With r²SCAN, we obtain for CuPt2La3 [Cmcm] (element: Pt) an average Pt 4f7/2 screening shift of 0.70 eV.